First-principles data

electron-impact ion-pair formation from gas-phase WOS2 giving WS2⁺ and O⁻ was studied in ωB97M-V//ωB97X-D3(BJ) (remark: not checked against measurements), where its thermochemical threshold energy at 0 K equals 13.00 eV.
I⁺ fragment ion production via e⁻ + OsI3 → OsI2 + I⁺ + 2e⁻ in the gas phase was studied in CCSD(T)//ωB97X-D3(BJ) (remark: not checked against measurements; includes a large, rough spin-orbit shift), where its thermochemical threshold energy at 0 K equals 12.29 eV.